Calculated properties

Q: What does RPBE on r2SCAN geometries give for vacancy-mediated Pd diffusion in orthorhombic NiSi (Pnma, orthorhombic) (Si sublattice, paired with V_Si, lattice parameters b < a < c) (remark: the same calculation in r2SCAN missed its lab check; may not be converged with the cell's size; an upper bound)?
A: The extrinsic diffusion activation energy (fixed vacancy concentration) is 1.23 eV.

Task: estimate the RPBE on r2SCAN geometries result for vacancy-mediated Ru diffusion in hexagonal V₂AlC (P6₃/mmc, hexagonal) (substitutional on the Al site, paired with V_Al) (remark: the same calculation in r2SCAN missed its lab check).
Answer: extrinsic diffusion activation energy (fixed vacancy concentration) 1.09 eV

Task: estimate the r2SCAN meta-GGA result for vacancy-mediated Al diffusion in orthorhombic Mo₂C (Pbcn, orthorhombic) (on the Mo site, paired with a V_Mo, axes a < c < b) (remark: this method missed its lab check).
Answer: extrinsic diffusion activation energy (fixed vacancy concentration) 2.52 eV

Q: What does PBEsol on r2SCAN geometries give for vacancy-mediated Ag diffusion in cubic NiAl (Pm3̄m, cubic) (substitutional on the Al site, paired with V_Al) (remark: the same calculation in r2SCAN missed its lab check)?
A: The extrinsic diffusion activation energy (fixed vacancy concentration) is 2.13 eV.